| compound | symmetry | case | lab value | method | remark | average electron effective mass [mₑ] |
|---|---|---|---|---|---|---|
| Cs$_{4}$Se$_{2}$TeS$_{3}$ | Cc, No. 9 | 62% unlike-species pairs, P1 ordering | - | r2SCAN | - | 0.61 |
| CsAcTe2 | P63/mmc | - | - | HSEsol | - | 0.47 |
| MgSn$_{3}$O$_{4}$ | I4mm, No. 107 | with the lattice vectors of CdSn$_{3}$O$_{4}$ | - | r2SCAN | - | 0.32 |
| C$_{7}$H$_{7}$ClN$_{2}$S | P$\bar{1}$, No. 2 | at p = 2 GPa | - | SCAN+rVV10 | doubtful | 3.71 |
| Mg$_{2}$TaN$_{3}$ | C2/c, No. 15 | uniaxial strain ∥ [010]: +1.5% | - | r2SCAN | - | 0.61 |
| Tl$_{2}$Ga$_{2}$S$_{3}$Te | Pm, No. 6 | - | - | r2SCAN | - | 0.31 |
| CO$_{2}$ | Pbcn, No. 60 | at p = 6 GPa | - | LDA | doubtful: the pseudopotential, basis or grid may have caused an error | 2.03 |
| C$_{6}$Cl$_{4}$S$_{4}$ | P2$_{1}$/c, No. 14 | - | - | r2SCAN+D3(BJ) | - | 1.44 |
| BaLuLiS$_{2}$Te | Cmcm, No. 63 | - | - | PBEsol | - | 0.46 |
| TlI-type SnS | - | - | SnS (orthorhombic, Pnma): electron mass 0.45 m_e (density-of-states) | HSE06 | - | 0.23 |
| Sr$_{2}$Pb$_{4}$O$_{4}$BrCl$_{3}$ | P1, No. 1 | -3% (001) biaxial strain | - | rev-vdW-DF2 | - | 0.56 |
| C$_{3}$H$_{3}$BrN$_{2}$Se$_{3}$ | P2$_{1}$/m, No. 11 | - | - | rVV10 | - | 1.74 |
| RbBiCl6 | R-3m | - | - | r2SCAN | - | 0.57 |
| MgAg$_{2}$SiSSe$_{3}$ | Cm, No. 8 | - | - | r2SCAN | - | 0.19 |
| M-Nb2O5 | I4/mmm | +2% uniaxial strain along [110] | Nb2O5 (α): electron mass 4 m_e (oxygen-deficient, n-type, Seebeck effect) | PBEsol | - | 0.54 |
| In$_{3}$AlP$_{3}$As | P3m1, No. 156 | -2.25% (0001) biaxial strain | - | r2SCAN | - | 0.10 |
| trigonal Se | P3121 | +3% uniaxial strain along [11-20] | - | rev-vdW-DF2 | - | 0.12 |
| ScInSe$_{3}$ | P2/m, No. 10 | - | - | r2SCAN | - | 0.29 |
| C$_{2}$H$_{12}$B$_{2}$N$_{2}$ | P2$_{1}$/c, No. 14 | - | - | optB88-vdW | doubtful | 1.35 |
| Ca3SnF2 | Cmcm | at 0.5 GPa | - | r2SCAN | doubtful | 0.65 |
| paraelectric BaAl$_{2}$O$_{4}$ | - | -1.2% (0001) biaxial strain | - | HSE06 | - | 0.45 |
| C10H8N2S | P-1 | at 1.5 GPa | - | HSE06+D3(BJ) | - | 2.39 |
| Cs$_{2}$CaZn$_{2}$S$_{4}$ | C2/m, No. 12 | uniaxial strain ∥ [010]: +2% | - | MGGAC | - | 0.52 |
| C4H5N3O5 | P-1 | - | - | HSE06+D3(BJ) | - | 4.26 |
| Mg$_{4}$CdHgSn$_{2}$Se$_{8}$ | Pm, No. 6 | - | - | PBEsol | - | 0.17 |
| InAl4PSb4 | I-4 | - | - | r2SCAN | - | 0.31 |
| Al6MoO12 | R-3 | - | - | MS1 | doubtful | 6.55 |
| InGaZnO$_{4}$ | R3m, No. 160 | +1% (10$\bar{1}$0) biaxial strain | unstrained InGaZnO4 (amorphous): electron mass 0.34 m_e | mBJ | - | 0.33 |
| Rb2TaNbO6 | Imm2 | +2.25% shear strain between [010] and [100] | - | PBEsol | - | 0.48 |
| 2H delafossite CuAlO$_{2}$ | - | uniaxial strain ∥ [11$\bar{2}$0]: +0.8% | - | mTASK | doubtful: differences from other cells or methods may come from unequal k-meshes, smearings or other settings | 0.73 |
| Mg$_{4}$CdHgS$_{6}$ | P1, No. 1 | with the lattice vectors of Mg$_{4}$CdHgSe$_{6}$ | - | PBEsol | - | 0.20 |
| RbMgCuTe$_{2}$ | I$\bar{4}$m2, No. 119 | - | - | r2SCAN | - | 0.20 |